Simulation summary

At the DFT-PBEsol level, TaRu2Al (P4/mmm) (under +1.5% shear between [100] and [001]) shows a calculated bandgap energy of 0.00 eV.
At the DFT-PBE level, ScGa2Al2N5 (R3m) shows a cell volume per atom of 11.9 Å³ per atom.
At the r²SCAN+D3(BJ) level, HfPtSe4 (P2/m) shows a cell volume per atom of 23.4 Å³ per atom.
According to PBE+D3(BJ), SbNbS4 (P-6m2) (under biaxial strain of +1% in the (0001) plane) has a cell volume per atom of 20.5 Å³ per atom.